Simulation summary

| Crystal | Space group | Case | Functional | Remark | Formation energy [eV] |
|---|---|---|---|---|---|
| Cu2CdSnTe4 | I-42m, no. 121 | neutral Cu vacancy defect, 32-atom cell, from the pure elements | GGA-PBE | - | 0.44 |
| Zr2TiN3 | P2/m, no. 10 | neutral interstitial C, 24-atom cell, from the pure elements | MACE-MPA-0 (machine-learned potential) | - | 2.77 |
| ordered Si0.75Ge0.25 | Imm2, no. 44 | neutral Si self-interstitial, 32-atom cell, Si-rich | GGA-PBE | doubtful | 2.94 |
| Mo6PtAl | Pm-3, no. 200 | neutral interstitial C, 32-atom cell, from the pure elements | PET-OMAD-S (machine-learned potential) | - | 2.55 |
| Ti4Nb3Al9 | P4/mmm, no. 123 | neutral Al vacancy defect (next to 8 Al and 4 Ti), 32-atom cell, from the pure elements | MS2 | doubtful: it includes the strain energy of another functional's geometry | 1.36 |
| niningerite (MgS) | - | neutral Mg vacancy defect, 32-atom cell, Mg-rich | PBE+D3 | doubtful: it includes the strain energy of another functional's geometry | 5.61 |
| Fe6PtPd | P4/mmm | neutral Pd-on-Fe antisite (site 2 of 2), 32-atom cell, from the pure elements | PET-OMat-S (machine-learned potential) | - | -0.26 |
| NbW3S4Se4 | P3m1, no. 156 | neutral W vacancy defect (site 2 of 3), 36-atom cell, from the pure elements | DFT-LDA | doubtful: it includes the strain energy of another functional's geometry | 5.54 |
| ordered Ge1.5Si1.5N4 | R3, no. 146 | neutral Si vacancy defect, 28-atom cell, from the pure elements | PET-OMat-S+D3(BJ) (machine-learned potential) | - | 10.11 |
| Hf2ZrNb2S10 | P1, no. 1 | neutral Hf on the Nb site (site 1 of 2), 30-atom cell, from the pure elements | PBE+D3(BJ) | - | -1.49 |
| zinc blende AlP | - | neutral Al vacancy defect, 54-atom cell, Al-rich | GGA-PBE | doubtful | 4.93 |
| TiMo3Al2C2 | P3m1 | neutral Ti vacancy, 32-atom cell, from the pure elements | PET-OMat-S (machine-learned potential) | - | 3.97 |
| TlCuZrN2 | P-4m2, no. 115 | neutral Zr self-interstitial, 40-atom cell, from the pure elements | DFT-LDA | doubtful: it includes the strain energy of another functional's geometry | -3.34 |
| CsCl-type LiHg | Pm-3m | neutral Hg vacancy, 32-atom cell, Li-rich | GGA-PBE | - | 0.16 |
| Y3ScIn2N6 | Pmmm, no. 47 | neutral N vacancy defect (next to 4 In and 2 Y), 24-atom cell, from the pure elements | r²SCAN | - | 1.72 |
| In2Al3Sb5 | P1 | neutral Sb vacancy (site 5 of 5), 30-atom cell, from the pure elements | DFT-LDA | doubtful: it includes the strain energy of another functional's geometry | 3.63 |
| CdZn3S2Se2 | P3m1, no. 156 | neutral Zn vacancy defect (next to 4 Se), 32-atom cell, from the pure elements | PBE+D3(BJ) | doubtful: it includes the strain energy of another functional's geometry | 3.37 |
| D022 VNi3 | I4/mmm, no. 139 | neutral interstitial H, 36-atom cell, Ni-rich | r²SCAN | - | 0.16 |
| ordered Ga0.5Al0.5N | P3m1, no. 156 | neutral Al self-interstitial, under +2% of biaxial strain in the (0001) plane, 32-atom cell, from the pure elements | DFT-LDA | doubtful: it includes the strain energy of another functional's geometry | 6.20 |
| TaNb3 | Fm-3m | neutral Ta vacancy, 32-atom cell, Ta-rich | PET-OMat-S (machine-learned potential) | - | 2.40 |
| Sr2Sc2CAs2 | P-6m2, no. 187 | neutral Sr vacancy defect, 28-atom cell, from the pure elements | DFT-LDA | doubtful: it includes the strain energy of another functional's geometry | 2.86 |
| rutile GeO2 | - | neutral Ge vacancy defect, under -2% of biaxial strain in the (001) plane, 24-atom cell, Ge-rich | SCAN | doubtful: it includes the strain energy of another functional's geometry | 12.14 |
| Ga5AlN6 | Cm, no. 8 | neutral interstitial Cu, 36-atom cell, from the pure elements | MACE-MPA-0 (machine-learned potential) | - | 4.35 |
| Ge2As2Te5 | P-3m1, no. 164 | neutral Te on the Ge site, 36-atom cell, from the pure elements | rVV10 | - | 1.05 |
| RuNi | R-3m, no. 166 | neutral interstitial B, 32-atom cell, Ni-rich | GGA-PBE | doubtful: it includes the strain energy of another functional's geometry | 0.19 |
| ScGaYAlN4 | Pm, no. 6 | neutral Y on the Sc site, 32-atom cell, from the pure elements | MACE-MPA-0 (machine-learned potential) | - | 0.34 |
| Ga2AsSb | R3m | neutral Ga vacancy (next to 4 As), 32-atom cell, from the pure elements | GGA-PBE | doubtful: it includes the strain energy of another functional's geometry | 2.37 |
| ordered AlSe0.5S0.5 | P-6m2, no. 187 | neutral Se vacancy defect, 32-atom cell, from the pure elements | r2SCAN+D3(BJ) | doubtful: it includes the strain energy of another functional's geometry | 3.42 |
| Hf2Ti6CN7 | I4/mmm, no. 139 | neutral Hf vacancy defect, 32-atom cell, from the pure elements | MACE-MPA-0 (machine-learned potential) | - | 4.48 |
| ordered Al0.75In0.25N | Pm-3m, no. 221 | neutral Al on the In site, 32-atom cell, from the pure elements | GGA-PBE | - | -4.93 |
| ScGaAl2N4 | Pm, no. 6 | neutral N vacancy defect (next to 1 Al, 2 Ga and 1 Sc), 32-atom cell, from the pure elements | GGA-PBEsol | - | 3.45 |
| La3Al11 | C2/m, no. 12 | neutral Al vacancy defect (10-fold site), 28-atom cell, La-rich | r²SCAN | - | 0.52 |